r²SCAN run on Zr4C3N (No. 221) finished: average volume per atom = 12.8 Å³ per atom
GGA-PBE run on cubic BiBa2SbO6, +2% [111] uniaxial strain finished: hole effective mass m_h* harmonically averaged over directions = 0.699 mₑ, strain energy per atom = 2.181 meV per atom, uniaxial tensile stress (negative in compression) = 2.173 GPa